| compound | space group | theory | result |
|---|---|---|---|
| Cs2CaVCl6 | Fm-3m | r²SCAN+U+rVV10 | ⟨q_Bader⟩(Cs) 0.87 e; ⟨q_Bader⟩(Ca) 1.59 e; ⟨q_Bader⟩(V) 1.47 e; ⟨q_Bader⟩(Cl) -0.80 e |
| CsMn2Br6 | C2/m | r²SCAN+U+rVV10 | atomic volume 35.7 Å³/atom |
| Hf2FeAu | P4/mmm | r²SCAN | average interband ε₂ between 800 and 2500 nm 33 |
| Ti3VS6 | P-31c | r²SCAN | Ti–S nearest-neighbor distance 2.43 Å; V–S nearest-neighbor distance 2.45 Å |
| Pt5Ag4 | I4/mmm | r²SCAN | real part of the dielectric function at 633 nm -13; Im(ε) at 633 nm 17 |
| ordered BeSe0.5S0.5 | I-42d | GW (G0W0 from r²SCAN) | calculated lowest direct bandgap 4.48 eV; VBM quasiparticle weight Z 0.81; Z_CBM 0.83; calculated band gap including spin-orbit coupling 4.41 eV; calculated lowest direct bandgap including spin-orbit interaction 4.41 eV |
| Ca2PtAu | Fm-3m | r²SCAN | calculated band gap including spin-orbit coupling 0.00 eV |
| CsLuCdTe3 | Cmcm | r²SCAN+rVV10 | second-order elastic constant C44 9.9 GPa; second-order elastic constant C55 18.7 GPa; second-order elastic constant C66 14.7 GPa |